Task: estimate the HSE06 hybrid DFT result for a Be–Fe defect pair (Be_Ga–Fe_Ga) in wurtzite gallium mononitride (charge 0, spin 3, about C1 symmetry, nucleus: Ga with 4 N at 1.95 Å, 3.17 Å from the atom with the most spin) (remark: a state with opposed spins is lower; not HSE06's ground state; the isotropic part lacks core polarization).
Answer: isotropic ⁶⁹Ga hyperfine coupling a 5.33 MHz and axial ⁶⁹Ga hyperfine coupling b (A∥ = a + 2b) 0.84 MHz